Computed values

1. monoclinic ZnBe4Se5(0 0 1) surface (No. 4): r²SCAN+rVV10 surface energy 0.64 J m⁻²
2. Li12Mo6O23Se (P1), (010) surface: DFT (r2SCAN) (remark: perhaps lowered by a distortion) surface energy 0.43 J m⁻²
3. triclinic Ge3Nb8SiTe16(1 0 0) surface (No. 2): r²SCAN+rVV10 surface energy 0.17 J m⁻²
4. orthorhombic LuAP(1 2 0) surface (No. 62): DFT (r2SCAN) surface energy 1.91 J m⁻²
5. rhombohedral Sr4Ga6O12(O2) (No. 160), (11-20) facet: DFT (r2SCAN) surface energy 1.03 J m⁻²
6. tetragonal Sr3Cl2F4(1 0 1) surface (No. 129): r²SCAN+rVV10 surface energy 0.69 J m⁻²
7. orthorhombic TbRu2P(1 2 0) surface (No. 62): DFT (r2SCAN) surface energy 1.66 J m⁻²
8. tetragonal BaSr2GeO5(1 0 1) surface (No. 140), another cut: DFT (r2SCAN) (remark: may be polar) surface energy 1.24 J m⁻²
9. triclinic Y5TaWO12(-1 2 1) surface (No. 2): DFT (r2SCAN) surface energy 1.26 J m⁻²
10. monoclinic Cs2InGaSe4(1 0 0) surface (No. 5): DFT (r2SCAN) surface energy 0.19 J m⁻²
11. trigonal PtSn4(10-11) surface (No. 152): DFT (r2SCAN) surface energy 0.41 J m⁻²
12. orthorhombic CsBaAu2Al(0 1 0) surface (No. 63): DFT (r2SCAN) surface energy 0.04 J m⁻²
13. tetragonal Cu3SbTe4(1 0 2) surface (No. 121): r²SCAN+rVV10 surface energy 0.42 J m⁻²
14. tetragonal copper(II) nitrate(2 1 1) surface (No. 88): r²SCAN+U+rVV10 surface energy 0.27 J m⁻²
15. half-Heusler LiGaSn (F-43m), (211) surface: DFT (r2SCAN) surface energy 0.70 J m⁻²
16. Ta2O5 (P6/mmm), (30-31) surface: DFT (r2SCAN) surface energy 0.80 J m⁻²